First-principles data

hexagonal PtSn(10-11)/cubic MnO(100) interface; r2SCAN+rVV10 with HSE06 band edges (remark: this method failed a lab check: a barrier's change between two metals on one substrate); n-SBH: 1.47 eV; p-SBH: 1.54 eV
IrO2–InAlAs2(110) interface; r2SCAN with HSE06 band edges (remark: this method failed a lab check: a barrier's change between two contacts on one III–V crystal; this method failed a lab check: a barrier's change between two nitrides or other such compounds on Si or Ge); n-SBH: -0.0742 eV; p-SBH: 1.43 eV
fcc Cu(110)/orthorhombic Ta3I7(001) interface; r2SCAN+rVV10 with HSE06 band edges (remark: this method failed a lab check: a barrier's change between two metals on one substrate); n-SBH: 0.523 eV; p-SBH: 0.720 eV
W–AlSb(001) interface; r2SCAN with HSE06 band edges (remark: this method failed a lab check: a barrier's change between two contacts on one III–V crystal; this method failed a lab check: a barrier's change between two nitrides or other such compounds on Si or Ge); n-SBH: 0.891 eV; p-SBH: 0.680 eV